DFT results

Li2TaNbO6 (Amm2) by DFT (PBEsol) → lowest optical phonon at the zone centre (negative if imaginary) 60.71 cm⁻¹, mean electronic relative permittivity 3.359, long-wavelength refractive index (mean over directions) 1.833
SnSi2CGe2 (I-4m2, no. 119) by PET-OMAD-S (machine-learned potential) → lowest optical phonon at the zone centre (negative if imaginary) 63.45 cm⁻¹
TaAsP (C2/m) by DFT (PBEsol) → lowest optical phonon at the zone centre (negative if imaginary) 129.0 cm⁻¹
zirconium titanium nitride ZrTi4N5 (I4/mmm, no. 139) by DFT-LDA → lowest optical phonon at the zone centre (negative if imaginary) 140.9 cm⁻¹
FePdNi (Imm2) by EAM (force field) → lowest optical phonon at the zone centre (negative if imaginary) 131.6 cm⁻¹
Na2LiSbO4 (P-6m2, no. 187) by DFT (PBEsol) → lowest optical phonon at the zone centre (negative if imaginary) 100.1 cm⁻¹
SnSi5C6 (P31m, no. 157) by DFT (PBE) → lowest optical phonon at the zone centre (negative if imaginary) 187.6 cm⁻¹
LiGaS2 (lithium gallium sulfide) (I-42d, no. 122) by SevenNet-0 (machine-learned potential) → lowest optical phonon at the zone centre (negative if imaginary) 107.5 cm⁻¹
tungsten molybdenum carbide WMo2C3 (Cm, no. 8) by PET-OMat-S (machine-learned potential) → lowest optical phonon at the zone centre (negative if imaginary) 202.2 cm⁻¹
Ag2Tl2AsCl (Pmn21, no. 31) by SevenNet-0 (machine-learned potential) → lowest optical phonon at the zone centre (negative if imaginary) 12.07 cm⁻¹
palladium nickel silicide PdNiSi2 (Pmmn, no. 59) by PET-OMat-S (machine-learned potential) → lowest optical phonon at the zone centre (negative if imaginary) 88.24 cm⁻¹
HgTeWO6 (P-421m) by DFT (PBE) → lowest optical phonon at the zone centre (negative if imaginary) 34.94 cm⁻¹, mean electronic relative permittivity 4.997
titanium niobium nitride Ti3Nb2N5 (Immm, no. 71) by PET-OMat-S (machine-learned potential) → lowest optical phonon at the zone centre (negative if imaginary) 41.97 cm⁻¹
Ga3Al2AsSb4 (Cm, no. 8) by PET-OMAD-S (machine-learned potential) → lowest optical phonon at the zone centre (negative if imaginary) 51.21 cm⁻¹
HfZrTiN3 (Imm2) by PET-MAD-S 1.6 (machine-learned potential) → lowest optical phonon at the zone centre (negative if imaginary) 138.6 cm⁻¹
NbW3 intermetallic (Cmmm, no. 65) by PET-OMat-S (machine-learned potential) → lowest optical phonon at the zone centre (negative if imaginary) 93.13 cm⁻¹
yttrium scandium indium nitride Y2Sc2InN5 (I4/mmm, no. 139) by DFT (PBE) → lowest optical phonon at the zone centre (negative if imaginary) 95.71 cm⁻¹
PdNiAg2 intermetallic (Pmmm, no. 47) by EAM (force field) → lowest optical phonon at the zone centre (negative if imaginary) 77.56 cm⁻¹
Ga2CO (R3m, no. 160) by SevenNet-l3i5 (machine-learned potential) → lowest optical phonon at the zone centre (negative if imaginary) 109.2 cm⁻¹
Cd2Al5 (I4/mmm) by PET-OMat-S (machine-learned potential) → lowest optical phonon at the zone centre (negative if imaginary) 13.22 cm⁻¹
IrCoGeSi (P21, no. 4) by DFT (PBE) → lowest optical phonon at the zone centre (negative if imaginary) 57.95 cm⁻¹
palladium platinum telluride PdPtTe2 (C2/m, no. 12) by PET-OMAD-S (machine-learned potential) → lowest optical phonon at the zone centre (negative if imaginary) 48.95 cm⁻¹
FeCo2Ni3 (C2/m) by MEAM (force field) → lowest optical phonon at the zone centre (negative if imaginary) 157.4 cm⁻¹
indium gold bismuth antimonide InAu2BiSb2 (R3m, no. 160) by PET-OMat-S (machine-learned potential) → lowest optical phonon at the zone centre (negative if imaginary) 23.43 cm⁻¹
In5GaTe2Se4 (Cm) by PET-OMat-S+D3(BJ) (machine-learned potential) → lowest optical phonon at the zone centre (negative if imaginary) 33.00 cm⁻¹
Ga5PAs2Sb2 (R3m, no. 160) by SevenNet-0 (machine-learned potential) → lowest optical phonon at the zone centre (negative if imaginary) 26.42 cm⁻¹
Li2RhPtGa4 intermetallic (R-3m, no. 166) by PET-MAD-S 1.6 (machine-learned potential) → lowest optical phonon at the zone centre (negative if imaginary) 61.04 cm⁻¹
indium aluminum oxide InAlO3 (R3c, no. 161) by DFT (PBEsol) → lowest optical phonon at the zone centre (negative if imaginary) 144.8 cm⁻¹, mean electronic relative permittivity 4.213
Sn2GeSi (R3m, no. 160) by PET-OMat-S (machine-learned potential) → lowest optical phonon at the zone centre (negative if imaginary) 46.59 cm⁻¹
silver copper tin selenide AgCuSnSe3 (Cm, no. 8) by PET-MAD-S 1.6 (machine-learned potential) → lowest optical phonon at the zone centre (negative if imaginary) 32.16 cm⁻¹
BaMg2Tl intermetallic (Fm-3m, no. 225) by DFT (PBEsol) → lowest optical phonon at the zone centre (negative if imaginary) 70.28 cm⁻¹
In6As5Sb (Cm, no. 8) by DFT (PBEsol) → lowest optical phonon at the zone centre (negative if imaginary) 38.92 cm⁻¹